DFT results

| Compound | Space group | Method | Mean distance from In to its 3 nearest neighbours [Å] |
|---|---|---|---|
| Al2 B1 In1 N3 P1 | Amm2 | r2SCAN meta-GGA | 2.147 |